DFT results

Compound & Space group & Case & Method & Remark & Formation energy E_f [eV] \\
\hline
Ga3AlAsSb3 & P1 & neutral Al monovacancy, vs. pure elements, 32 atoms/cell & r²SCAN+SOC & doubtful: it includes the strain energy of another functional's geometry & 2.5 \\
Hf3ZrTi2N6 & P4/mmm & neutral Zr on the Ti site, vs. pure elements, 48 atoms/cell & HSE06 & doubtful: it includes the strain energy of another functional's geometry & -0.2 \\
ScAl2B6 & P6/mmm & neutral Al on the B site, vs. pure elements, 54 atoms/cell & r²SCAN+D3(BJ) & - & 4.2 \\
CaRuBi2O8 & P2/m & neutral Ca-on-Bi antisite, 24-atom cell, from the pure elements & MACE-MPA-0 (machine-learned potential) & doubtful & -2.8 \\
YTi2Rh2 & I4/mmm & neutral H interstitial, vs. pure elements, 25 atoms/cell & PET-OMat-S (machine-learned potential) & - & 0.0 \\
Rb2Li2ZrTe4 & C2 & neutral Li on the Zr site, vs. pure elements, 36 atoms/cell & r²SCAN+D3(BJ) & doubtful: it includes the strain energy of another functional's geometry & 2.8 \\